Computed values

When O trapped at a vacancy of Al in V2AlC (space group P63/mmc) (O next to 2 Al and 2 V) is calculated with r2SCAN (remark: not checked against measurements), the interstitial O–vacancy binding energy without zero-point correction (positive = attractive) is 0.39 eV and the E_bind(O_i–vacancy) incl. ZPE (attraction positive) is 0.40 eV. We ran RPBE on rescaled r2SCAN geometries on one O atom captured by the V monovacancy in VSi₂ (space group P6₂22, #180) (O next to 3 Si) (remark: not checked against measurements) and found that its interstitial O–vacancy binding energy without zero-point correction (positive = attractive) is 1.75 eV and its vacancy trap binding energy for the oxygen interstitial (attraction positive, r2SCAN ZPVE included) is 1.78 eV. We ran r2SCAN on one O atom captured by the Nb monovacancy in Nb₄N₃ (space group I4/mmm, #139) (the lowest of the inequivalent Nb sites, O next to 5 Nb, host N displaced off the lattice sites) (remark: not checked against measurements; the lowest interstitial has a host atom off its site, which may take a high barrier to reach; in the undisturbed crystal it would dissolve less, bind to vacancies more strongly and perhaps move faster) and found that its interstitial O–vacancy binding energy without zero-point correction (positive = attractive) is 1.43 eV and its E_bind(O_i–vacancy) incl. ZPE (attraction positive) is 1.42 eV. When one O atom captured by the Si monovacancy in TaSi₂ (space group P6₂22, #180) (O next to 1 Si) is calculated with r2SCAN (remark: not checked against measurements), the interstitial O–vacancy binding energy without zero-point correction (positive = attractive) is 1.67 eV and the E_bind(O_i–vacancy) incl. ZPE (attraction positive) is 1.68 eV. When one O atom captured by the Zr monovacancy in ZrN (space group Fm-3m, #225) (O next to 3 Zr and 4 N) is calculated with PBEsol on rescaled r2SCAN geometries (remark: not checked against measurements; a site further from the vacancy may bind it more), the interstitial O–vacancy binding energy without zero-point correction (positive = attractive) is 0.15 eV and the vacancy trap binding energy for the oxygen interstitial (attraction positive, r2SCAN ZPVE included) is 0.17 eV.